Computed values

Formula & Symmetry & Functional & Result \\
\hline
triclinic Cu₂V₃W(PO₄)₆ & P1, No. 1 & r2SCAN+U & electron occupation of the 3d subshell per copper atom 9.5; normalized first moment of the occupied Cu 3d projected density of states about EF -2.27 eV; electron occupation of the 3d subshell per vanadium atom 3.0; normalized first moment of the occupied V 3d projected density of states about EF -2.99 eV; electron occupation of the 5d subshell per tungsten atom 3.2; normalized first moment of the occupied W 5d projected density of states about EF -6.13 eV \\
tetragonal Sr₄GeP₄ & P4₂/nmc, No. 137 & r2SCAN+rVV10 & electron occupation of the 4s subshell per germanium atom 1.2; VBM-referenced center of mass of the occupied Ge 4s partial DOS -9.80 eV; electron occupation of the 4p subshell per germanium atom 2.6; electron occupation of the 3p subshell per phosphorus atom 4.5; VBM-referenced center of mass of the occupied P 3p partial DOS -1.54 eV \\